Simulation summary

formula	system	theory	calculated VBM–CBM gap [eV]	lab value
Rh2O3(II)-type gallium(III) oxide	-2% strain applied along the [001] axis	GW (G₀W₀@r2SCAN)	4.63	unstrained Ga2O3 (C2/m): band gap = 4.9 eV (direct)